{"formula": "Sr3Ca2YAlSn5O18", "sg": "P21/m", "case": "(10-1) surface", "xc": "DFT-r2SCAN", "surface energy per unit area [J/m2]": 1.14}
{"formula": "cubic SiSe2O6", "sg": "Pa-3, cubic", "case": "(110) surface", "xc": "r²SCAN+rVV10", "surface energy per unit area [J/m2]": 1.01}